Simulation summary

formula & functional & share of a single magnetic ion species in the poorer gap edge's states by dynamical mean field theory (DMFT) [%] \\
\hline
alpha-PbCl2-type manganese difluoride & r²SCAN+DMFT at 600 K & 0.00 \\